formula  space group  theory  result
InAlS3  #36  r²SCAN+rVV10  valence-band density-of-states effective mass 2.2 m_e; effective density of states at the valence band edge at room temperature 8.2e+19 per cm³; ΔE(VB1–VB2) 0.04 eV
PtCr2O8  C2/m  r²SCAN+rVV10  valence-band density-of-states effective mass 6.2 m_e; effective density of states at the valence band edge at room temperature 3.9e+20 per cm³; ΔE(VB1–VB2) 0.62 eV
AuGaTe2  #1  r²SCAN+rVV10  valence-band density-of-states effective mass 1.0 m_e; effective density of states at the valence band edge at room temperature 2.6e+19 per cm³; ΔE(VB1–VB2) 0.54 eV
NaCHN4·H2O  #51  r²SCAN+rVV10  valence-band density-of-states effective mass 4.1 m_e; effective density of states at the valence band edge at room temperature 2.1e+20 per cm³; ΔE(VB1–VB2) 0.54 eV
La4AuO4I3  #38  r²SCAN+rVV10  valence-band density-of-states effective mass 7.5 m_e; effective density of states at the valence band edge at room temperature 5.1e+20 per cm³; ΔE(VB1–VB2) 0.19 eV
C6H4KNO3  #14  r²SCAN+rVV10  valence-band density-of-states effective mass 17 m_e; effective density of states at the valence band edge at room temperature 1.8e+21 per cm³; ΔE(VB1–VB2) 0.00 eV
YAgCl4  P2/m  r²SCAN+rVV10  valence-band density-of-states effective mass 4.3 m_e; effective density of states at the valence band edge at room temperature 2.3e+20 per cm³; ΔE(VB1–VB2) 0.40 eV
GeOSe  #5  r²SCAN+rVV10  valence-band density-of-states effective mass 1.4 m_e; effective density of states at the valence band edge at room temperature 4.4e+19 per cm³; ΔE(VB1–VB2) 1.31 eV
InCrSe3  #11  r²SCAN+rVV10  valence-band density-of-states effective mass 1.3 m_e; effective density of states at the valence band edge at room temperature 3.5e+19 per cm³; energy separation to the next valence band of the same spin 0.26 eV
ScSBr  #59  r²SCAN+rVV10  valence-band density-of-states effective mass 0.99 m_e; effective density of states at the valence band edge at room temperature 2.5e+19 per cm³; ΔE(VB1–VB2) 0.02 eV
C8H7KO2Se  P21/c  r²SCAN+rVV10  valence-band density-of-states effective mass 4.2 m_e; effective density of states at the valence band edge at room temperature 2.1e+20 per cm³; ΔE(VB1–VB2) 0.00 eV
LiUSn2S5  Cmc21  r²SCAN+rVV10  valence-band density-of-states effective mass 0.74 m_e; effective density of states at the valence band edge at room temperature 1.6e+19 per cm³; energy separation to the next valence band of the same spin 0.13 eV
TlRuO4Cl  #12  r²SCAN+rVV10  valence-band density-of-states effective mass 4.3 m_e; effective density of states at the valence band edge at room temperature 2.2e+20 per cm³; ΔE(VB1–VB2) 0.39 eV
NbOF3  #71  r²SCAN+rVV10  valence-band density-of-states effective mass 15 m_e; effective density of states at the valence band edge at room temperature 1.5e+21 per cm³; ΔE(VB1–VB2) 0.03 eV
Zn2P2S6  #2  r²SCAN+rVV10  valence-band density-of-states effective mass 1.6 m_e; effective density of states at the valence band edge at room temperature 5.1e+19 per cm³; ΔE(VB1–VB2) 0.38 eV
Ca[B(OH)4]2  #2  r²SCAN+rVV10  valence-band density-of-states effective mass 11 m_e; effective density of states at the valence band edge at room temperature 8.6e+20 per cm³; ΔE(VB1–VB2) 0.07 eV
CrRe2O8  #12  r²SCAN+U+rVV10  valence-band density-of-states effective mass 9.8 m_e; effective density of states at the valence band edge at room temperature 7.7e+20 per cm³; energy separation to the next valence band of the same spin 1.59 eV
CoHfF6  #12  r²SCAN+U+rVV10  valence-band density-of-states effective mass 27 m_e; effective density of states at the valence band edge at room temperature 3.5e+21 per cm³; energy separation to the next valence band of the same spin 0.06 eV
RbSbH2Cl8  #2  r²SCAN+rVV10  valence-band density-of-states effective mass 4.4 m_e; effective density of states at the valence band edge at room temperature 2.3e+20 per cm³; ΔE(VB1–VB2) 0.18 eV
C2H10CdCl4N2  #14  r²SCAN+rVV10  valence-band density-of-states effective mass 2.7 m_e; effective density of states at the valence band edge at room temperature 1.1e+20 per cm³; ΔE(VB1–VB2) 0.00 eV
MoO2Cl2  #25  r²SCAN+rVV10  valence-band density-of-states effective mass 5.6 m_e; effective density of states at the valence band edge at room temperature 3.3e+20 per cm³; ΔE(VB1–VB2) 0.18 eV
AgIrI4  #12  r²SCAN+rVV10  valence-band density-of-states effective mass 0.86 m_e; effective density of states at the valence band edge at room temperature 2e+19 per cm³; ΔE(VB1–VB2) 0.47 eV
YBi2S4Cl  C2/m  r²SCAN+rVV10  valence-band density-of-states effective mass 1.1 m_e; effective density of states at the valence band edge at room temperature 3e+19 per cm³; ΔE(VB1–VB2) 0.07 eV
Ca(NH3)(H5BN)2  #14  r²SCAN+rVV10  valence-band density-of-states effective mass 3.3 m_e; effective density of states at the valence band edge at room temperature 1.5e+20 per cm³; ΔE(VB1–VB2) 0.00 eV
BaCuO2  P4/mmm  HSE06  valence-band density-of-states effective mass 4.2 m_e; effective density of states at the valence band edge at room temperature 2.2e+20 per cm³
CdSbI  #11  r²SCAN+rVV10  valence-band density-of-states effective mass 1.2 m_e; effective density of states at the valence band edge at room temperature 3.2e+19 per cm³; ΔE(VB1–VB2) 0.90 eV
TlAuCl2F2  #15  r²SCAN+rVV10  valence-band density-of-states effective mass 2.8 m_e; effective density of states at the valence band edge at room temperature 1.2e+20 per cm³; ΔE(VB1–VB2) 0.16 eV
ZrGeTe3Se  #36  r²SCAN+rVV10  valence-band density-of-states effective mass 0.58 m_e; effective density of states at the valence band edge at room temperature 1.1e+19 per cm³; ΔE(VB1–VB2) 0.19 eV
C22H24O16Pr2  #2  r²SCAN+rVV10  valence-band density-of-states effective mass 7.8 m_e; effective density of states at the valence band edge at room temperature 5.5e+20 per cm³; ΔE(VB1–VB2) 0.13 eV
C  Immm  r²SCAN+rVV10  valence-band density-of-states effective mass 1.0 m_e; effective density of states at the valence band edge at room temperature 2.6e+19 per cm³; ΔE(VB1–VB2) 0.02 eV
C3H4CuN3S  #14  r²SCAN+rVV10  valence-band density-of-states effective mass 14 m_e; effective density of states at the valence band edge at room temperature 1.3e+21 per cm³; ΔE(VB1–VB2) 0.00 eV
NbSe2I2  C2/m  r²SCAN+rVV10  valence-band density-of-states effective mass 3.7 m_e; effective density of states at the valence band edge at room temperature 1.8e+20 per cm³; ΔE(VB1–VB2) 0.53 eV